Calculated properties

| formula | symmetry | system | experimental value | theory | remark | result |
|---|---|---|---|---|---|---|
| In2NP(11-20) surface | P3m1, #156 | 5.7 Å film | - | GGA-PBEsol | - | surface energy σ 0.6 J/m2 |
| HfZrCu2Si4 | P4mm | - | - | GGA-PBE | - | lattice parameter along the a axis 3.696 angstrom; lattice parameter c 9.025 angstrom; crystallographic density Dx 6.857 g/cm^3; average nearest-neighbor distance 2.550 angstrom; avg. distance from Zr to its 12 NNs 2.869 angstrom |
| chalcopyrite As2CdSi(110) surface | - | 4.2 Å film | - | DFT-LDA | - | ionization potential 5.5 eV |
| GeSi2 | P-3m1, #164 | neutral Si on the Ge site (SiGe), under +1% of biaxial strain in the (0001) plane ({111} on the underlying cubic axes), 24-atom cell | - | DFT-LDA | - | calculated largest Eg near the Fermi energy 0.393 eV; calculated E_LUMO − E_HOMO 0.393 eV |
| PdSeS | P212121 | neutral Se-on-S antisite, 24-atom cell | - | GGA-PBEsol | - | mean outward relaxation of the nearest neighbours around the defect 0.043 angstrom; maximum displacement of a host atom from its unrelaxed position 0.071 angstrom |
| In2SSe | Cm, #8 | - | - | PBE+D3(BJ) | - | volume per atom 28 Å^3/atom |
| Pt3SSe4Te | Cm, #8 | - | - | PBE+D3(BJ) | - | ΔEf -0.4 eV atom⁻¹ |
| Mn5Pt2Re | P4/mmm, #123 | - | - | r²SCAN | - | average DOS within approximately ±0.4 eV of the Fermi level 0.750 states/eV per atom; spin polarization ratio near the Fermi energy -13.92 %; highest spin moment of any atom 3.783 μ_B |
| HgS(10-10) surface | P63mc, #186 | 3.6 Å film | - | GGA-PBE | - | conduction band minimum below the vacuum level 4.2 eV |
| F4MgSr | Cmc21, #36 | Li dopant on a Mg site (LiMg), 1 in 4 | - | PET-OMat-S (machine-learned potential) | - | ΔE_sub 5.1 eV |
| AlGaN2 | P-4m2, #115 | neutral vacant N site (VN) (next to 2 Al and 2 Ga), 32-atom cell | - | r²SCAN | - | calculated largest Eg near the Fermi energy 2.324 eV; calculated E_LUMO − E_HOMO 0.000 eV |
| AlAu2 | - | slab cut parallel to the (110) plane, about 9 Å thick | - | DFT-LDA | - | workfunction 5.0 eV |
| MgO2Zn(11-20) surface | P3m1, #156 | 6.6 Å film | - | rigid-ion Morse (force field) | - | surface energy σ 1.3 J/m2 |
| Bi3SbTe6 | Pm | sheet, 1 layer | - | HSE06@PBE | - | calculated minimum direct band gap 1.522 eV |
| AlAs2Ga | R3m, #160 | neutral As on the Ga site (AsGa) (site 2 of 2), 32-atom cell, from the pure elements | - | rev-vdW-DF2 | doubtful: it includes the strain energy of another functional's geometry | formation energy 2.1 eV |
| HfO4Ti | Pmc21, #26 | neutral Hf self-interstitial (Hf_i), 24-atom cell | - | r²SCAN | - | M_tot per cell 0.000 μ_B; highest spin moment of any atom 0.400 μ_B |
| SnGeCSiO8 | Imm2 | - | - | GGA-PBEsol | doubtful: the cell and its end members may not have kept one structure | formation energy referenced to the Imm2 phases of SnGe2SiO8 and SnC2SiO8 192.9 meV/atom |
| zinc-blende AlN(110) surface | - | 10.8 Å film | AlN (P63mc): ionisation energy = 9.5 eV (air-exposed epitaxial film, unchanged after sputter and anneal, synchrotron ARUPS) | HSE06@PBE | - | ionization potential 6.5 eV |
| TiTaMo2 | Imm2 | (010) surface, 6.7 Å film | - | GGA-PBEsol | - | average DOS within approximately ±0.2 eV of the Fermi level 1.230 states/eV per atom |
| CuZnAsBr | R3m | sheet, 4 layers | - | PBE+D3(BJ) | - | average DOS within approximately ±0.2 eV of the Fermi level 0.250 states/eV per atom |
| Sb2TeSe2 | - | sheet | - | PET-OMat-S+D3(BJ) (machine-learned potential) | - | ΔEf -0.1 eV atom⁻¹ |
| Mo3N4Ti | P-6m2, #187 | neutral vacant Mo site (VMo) (site 2 of 2), 32-atom cell | - | PW91 | - | average DOS within approximately ±0.4 eV of the Fermi level 0.425 states/eV per atom |
| GaAl5N6 | P3m1 | Si substituting for N (site 5 of 6), 1 in 24 | - | GGA-PBEsol | - | ΔE_sub 6.6 eV |
| BiSbSeTe2 | Cm | neutral Se vacancy (6-fold site), 30-atom cell, from the pure elements | - | TPSS | doubtful: it includes the strain energy of another functional's geometry | formation energy 2.1 eV |
| CSi5(100) surface | I-4m2, #119 | 3.6 Å film, hydrogen-capped | - | GGA-PBEsol | - | γ (relative to bulk and molecular H2) -0.137 J/m2 |
| As2Se3 | - | neutral As on the Se site (AsSe) (site 1 of 2) in a sheet, 30-atom cell | - | HSE06@PBE | - | conduction band minimum below the vacuum level 4.5 eV |
| Ti(0001) surface | P6/mmm, #191 | 6.5 Å film | - | GGA-PBEsol | - | average DOS within approximately ±0.2 eV of the Fermi level 1.284 states/eV per atom |
| GeHf2O8Sn | Immm, #71 | neutral O self-interstitial (O_i), 36-atom cell, from the pure elements | - | GGA-PBEsol | - | formation energy 1.4 eV |
| Cd5HgS6(010) surface | Cm, #8 | 12.6 Å film | - | DFT-LDA | - | ionization potential 5.9 eV |
| Sb3GaSe2S2Te2 | Cm | - | - | r2SCAN+D3(BJ) | doubtful: the cell and its end members may not have kept one structure | formation energy referenced to the Cm phases of Sb3GaSe4Te2 and Sb3GaS4Te2 14.66 meV/atom |
| MgO3Pb | R3c, #161 | Cu dopant on a Mg site (CuMg), 1 in 8 | - | GGA-PBEsol | - | M_tot per cell 1.074 μ_B; highest spin moment of any atom 0.683 μ_B |
| KS2Y(11-20) surface | R-3m, #166 | 10.1 Å film | - | GGA-PBE | - | surface energy σ 0.7 J/m2 |